Calculated properties

1. RaZrO3 (Pm-3m, no. 221): DD-r²SCANH with spin-orbit coupling Eg^dir − Eg (DD-r2SCANH) 0.02 eV
2. AlSiTe3 (P-31m, no. 162): DD-r²SCANH with spin-orbit coupling Eg^dir − Eg (DD-r2SCANH) 0.18 eV
3. CuCdAlTe3 (C2221, no. 20): DD-r²SCANH with spin-orbit coupling Eg^dir − Eg (DD-r2SCANH) 0.00 eV
4. HfSiO4 (I41/amd): DD-r²SCANH with spin-orbit coupling Eg^dir − Eg (DD-r2SCANH) 0.40 eV
5. olivine magnesium orthogermanate: DD-r²SCANH with spin-orbit coupling Eg^dir − Eg (DD-r2SCANH) 0.00 eV
6. ZrSn2Se4 (Pbam, no. 55): DD-r²SCANH with spin-orbit coupling Eg^dir − Eg (DD-r2SCANH) 0.05 eV
7. ZrSiO4 (zirconium(IV) silicate) (I41/amd, no. 141): DD-r²SCANH with spin-orbit coupling Eg^dir − Eg (DD-r2SCANH) 0.29 eV
8. LiB6C (Amm2, no. 38): DD-r²SCANH Eg^dir − Eg (DD-r2SCANH) 0.21 eV
9. K2LiVO4 (C2/m, no. 12): DD-r²SCANH Eg^dir − Eg (DD-r2SCANH) 0.06 eV
10. Zr2Se3S3 (Pm): DD-r²SCANH with spin-orbit coupling Eg^dir − Eg (DD-r2SCANH) 0.06 eV
11. high-temperature cubic perchlorate of potash: DD-r²SCANH Eg^dir − Eg (DD-r2SCANH) 0.00 eV
12. Cs2Zn3S4 (Ibam, no. 72): DD-r²SCANH with spin-orbit coupling Eg^dir − Eg (DD-r2SCANH) 0.00 eV
13. BaAs2O6 (P-31m, no. 162): DD-r²SCANH with spin-orbit coupling Eg^dir − Eg (DD-r2SCANH) 0.28 eV
14. Nd4O4Se3 (Amm2, no. 38): DD-r²SCANH (remark: 4f levels left out) Eg^dir − Eg (DD-r2SCANH) 0.07 eV
15. Na6OTe2 (Fm-3m, no. 225): DD-r²SCANH with spin-orbit coupling Eg^dir − Eg (DD-r2SCANH) 0.05 eV
16. CuInTe2 (copper indium ditelluride) (I-42d, no. 122): DD-r²SCANH with spin-orbit coupling Eg^dir − Eg (DD-r2SCANH) 0.00 eV